First-principles data

r2SCAN on HSE06 geometries gives Mg on Zr's site next to Nb on Zr's site in monoclinic ZrO2 [P21/c] (charge -2, spin 1/2, about C1 symmetry, nucleus: O with 1 Zr at 1.98 Å, 1 Nb at 1.99 Å and 1 Mg at 2.16 Å, 1.99 Å from the atom with the most spin) (remark: the sign means little, as η is near 1) a ¹⁷O NQCC of -1.53 MHz.

r2SCAN on HSE06 geometries predicts that Nb<sub>Hf</sub>–La<sub>Hf</sub> in baddeleyite-type HfO<sub>2</sub> (charge +1, spin 1/2, about C1 symmetry, nucleus: O with 1 O at 2.09 Å and 4 Hf at 2.20 to 2.50 Å, with the most spin) has a ¹⁷O NQCC of -6.66 MHz and a N↑ − N↓ in the atom's Voronoi cell of 0.446 electrons.

r2SCAN on HSE06 geometries gives S<sub>O</sub>–S<sub>O</sub> in α-quartz O<sub>2</sub>Si [P3<sub>2</sub>21] (charge +1, spin 1/2, about C2 symmetry, nucleus: O with 2 Si at 1.60 to 1.62 Å, 3.08 Å from the atom with the most spin, mean of 2 alike) a ¹⁷O NQCC of -5.28 MHz and a N↑ − N↓ in the atom's Voronoi cell of 0.002 electrons.

DD-PBE0 on HSE06 geometries gives V<sub>O</sub>–Si<sub>Hf</sub> in HfO<sub>4</sub>Zr [Pc] (polar orthorhombic phase, Hf and Zr in alternate (001) planes, charge -1, spin 1/2, on the O site with 2 Hf and 1 Zr at a mean 2.11 Å, about C1 symmetry, nucleus: O with 1 Si at 1.73 Å, 1 Hf at 2.09 Å and 1 Zr at 2.28 Å, 1.73 Å from the atom with the most spin) (remark: the sign means little, as η is near 1) a ¹⁷O NQCC of -2.87 MHz.

PBEsol on HSE06 geometries predicts that V<sub>Ge</sub>–Si<sub>Ge</sub> in rutile GeO<sub>2</sub> (charge -3, spin 1/2, about C1 symmetry, nucleus: O with 1 Si at 1.80 Å and 1 Ge at 1.93 Å, with the most spin) (remark: the sign means little, as η is near 1) has a ¹⁷O NQCC of -7.34 MHz.

r2SCAN on HSE06 geometries gives the Co<sub>Ti</sub> defect in rutile O<sub>2</sub>Ti [P4<sub>2</sub>/mnm] (charge +2, spin 3/2, about Cs symmetry, nucleus: O with 3 Ti at 1.87 to 2.14 Å, 2.72 Å from the atom with the most spin) (remark: a lower, rearranged state exists) a ¹⁷O NQCC of -1.63 MHz and a N↑ − N↓ in the atom's Voronoi cell of 0.056 electrons.

r2SCAN on HSE06 geometries gives Mg on Al's site next to Mg on Al's site in alpha-Al2O3 [R-3c] (charge 0, spin 1, about Ci symmetry, nucleus: O with 2 Al at 1.84 to 1.96 Å and 2 Mg at 2.01 to 2.25 Å, with the most spin, mean of 2 alike) a ¹⁷O NQCC of -10.6 MHz and a N↑ − N↓ in the atom's Voronoi cell of 0.609 electrons.

r2SCAN on HSE06 geometries gives Li on Mg's site next to N on O's site in MgO [Fm-3m] (charge +1, spin 1/2, about C1 symmetry, nucleus: O with 1 N at 1.44 Å, 1 Li at 1.92 Å and 3 Mg at 1.99 to 2.28 Å, 1.44 Å from the atom with the most spin) (remark: this charge is never the stable one) a ¹⁷O NQCC of -13.5 MHz and a N↑ − N↓ in the atom's Voronoi cell of 0.141 electrons.